DFT results

compound; symmetry; system; functional; remark; formation energy E_f [eV]
BiO4Te; #9; neutral Te-on-Bi antisite defect (TeBi) (8-fold site), 24-atom cell, from the pure elements; DFT-r2SCAN; -; 2.96
V8GaC4; P-1; neutral Ga-on-V antisite (site 1 of 4), 26-atom cell, from the pure elements; DFT-r2SCAN; -; 2.50
Hf2Mg2Pt3; #160; neutral Hf-on-Mg antisite defect (HfMg) (13-fold site), 28-atom cell, from the pure elements; DFT-PBEsol; -; 0.69
MgGa2SnN4; Pm; neutral Mg-on-Sn antisite, 32-atom cell, from the pure elements; DFT-r2SCAN; -; 1.29
AgCa2In8; #123; neutral vacancy on the In sublattice (VIn) (site 2 of 3), 33-atom cell, from the pure elements; DFT (LDA); doubtful: it includes the strain energy of another functional's geometry; 1.07
La5Mg4Sr; #123; neutral Mg-on-La antisite defect (MgLa) (13-fold site), 40-atom cell, from the pure elements; r2SCAN+SOC; doubtful: it includes the strain energy of another functional's geometry; 0.12
GeHf2Nb; #123; neutral Ge-on-Hf antisite defect (GeHf), 32-atom cell, from the pure elements; r2SCAN-L; doubtful: it includes the strain energy of another functional's geometry; 0.92
MgYAu4Al2; R-3m; neutral Al vacancy, 32-atom cell, from the pure elements; DFT-PBEsol; -; 1.48
HfTa5C6; P4/mmm; neutral C vacancy (site 2 of 4), 48-atom cell, from the pure elements; BEEF-vdW; doubtful: it includes the strain energy of another functional's geometry; 0.80
ordered W0.5Mo0.5Se2; #160; neutral vacancy on the Mo sublattice (VMo), 24-atom cell, from the pure elements; DFT-HSE06; doubtful: it includes the strain energy of another functional's geometry; 6.21
BGa3N3P; #156; neutral vacancy on the Ga sublattice (VGa) (site 1 of 3), 32-atom cell, from the pure elements; DFT (LDA); doubtful: it includes the strain energy of another functional's geometry; 6.27
HfRhP; P31m; neutral P vacancy (next to 3 Hf and 6 Rh), 27-atom cell, from the pure elements; WC; doubtful: it includes the strain energy of another functional's geometry; 2.14
LuH3; P-3c1; neutral H vacancy (next to 9 H and 3 Lu), 24-atom cell, H-rich; DFT-PBEsol; -; 1.19
Fe4HfPt; #216; neutral vacancy on the Pt sublattice (VPt), 24-atom cell, from the pure elements; DFT (LDA); doubtful: it includes the strain energy of another functional's geometry; 4.13
Al3Ga2InSb6; #8; neutral In-on-Ga antisite defect (InGa) (site 2 of 2), 36-atom cell, from the pure elements; DFT-PBEsol; -; 0.16
YB2C2; P4/mbm; neutral B interstitial, 40-atom cell, from the pure elements; DFT-PBEsol; -; 2.26
RuTa2W2; #139; neutral vacancy on the W sublattice (VW), 25-atom cell, from the pure elements; DFT-r2SCAN; -; 3.34
ordered Hf2.5Ti2.5Ge3; #38; neutral vacancy on the Hf sublattice (VHf) (next to 5 Ge, 5 Hf and 5 Ti), 32-atom cell, from the pure elements; SG4; doubtful: it includes the strain energy of another functional's geometry; 3.59
C7Hf3Ta4; #12; neutral Ta-on-Hf antisite defect (TaHf) (site 2 of 2), 42-atom cell, from the pure elements; DFT-r2SCAN; -; 0.51
Hf6In2Pt; #189; neutral In interstitial (In_i), 27-atom cell, from the pure elements; DFT-HSE06; doubtful: it includes the strain energy of another functional's geometry; 3.78
La2AgSi; P21/m; neutral La-on-Ag antisite, 32-atom cell, from the pure elements; r2SCAN+SOC; doubtful: it includes the strain energy of another functional's geometry; 0.66
Ga9Sc2Ti; #123; neutral Sc interstitial (Sc_i), 24-atom cell, from the pure elements; DFT-r2SCAN; -; 2.67
CaPd6Y; #123; neutral vacancy on the Pd sublattice (VPd) (next to 2 Ca, 8 Pd and 2 Y), 32-atom cell, from the pure elements; DFT-HSE06; doubtful: it includes the strain energy of another functional's geometry; 1.39
ZnTe; P-3m1; neutral Zn-on-Te antisite, 36-atom cell, Zn-rich; HSE06+D3(BJ); doubtful: it includes the strain energy of another functional's geometry; 3.29
anti-ThCr2Si2-type BiLa2O2; -; neutral vacancy on the Bi sublattice (VBi), 25-atom cell, from the pure elements; DFT-PBEsol; -; 1.40
Sc3MnAl3Si2; P31m; neutral Si-on-Al antisite, 27-atom cell, from the pure elements; r2SCAN+rVV10; not the ground state; 0.07
Y4Bi3; I-43d; neutral Bi-on-Y antisite, 28-atom cell, Y-rich; PET-OMat-S (machine-learned potential); -; 2.95
NbSi6Ti5; #71; neutral Nb-on-Ti antisite defect (NbTi) (site 1 of 3), 24-atom cell, from the pure elements; DFT-r2SCAN; -; 0.30
Ga8P3As5; P2; neutral P vacancy (site 2 of 2), 32-atom cell, from the pure elements; DFT (LDA); doubtful: it includes the strain energy of another functional's geometry; 3.59
CdS3Se3Zn5; #8; neutral vacancy on the Se sublattice (VSe) (site 2 of 3), 36-atom cell, from the pure elements; SCAN+rVV10; doubtful: it includes the strain energy of another functional's geometry; 4.27
Al3Ir2NiY3; #157; neutral Al interstitial (Al_i), 27-atom cell, from the pure elements; DFT-HSE06; doubtful: it includes the strain energy of another functional's geometry; 1.81
La2MgNi3Sb4; #115; neutral vacancy on the La sublattice (VLa), 30-atom cell, from the pure elements; DFT-r2SCAN; -; 3.40